Simulation summary

low-density amorphous structure of InGaZnO₄ at 4.75 grams per cubic centimetre, In atom (bonded to 4 O; 3.67 Å from the defect) at an O vacancy (charge +2; the missing O was bonded to 1 In and 2 Ga; nearest metals Ga at 1.9 Å, Ga at 2.0 Å, In at 2.4 Å, Ga at 3.3 Å and Ga at 3.5 Å) by r²SCAN (remark: not checked against measurements; a learned potential made the glass; without the cell's charged background, about 0.2 eV higher per unit of positive charge; with the core hole its sign may differ) → initial-state In 1s binding-energy shift (relative to its element's mean in the defect-free film) 0.72 eV, initial-state In 1s binding-energy shift (relative to the same atom without the defect) 0.30 eV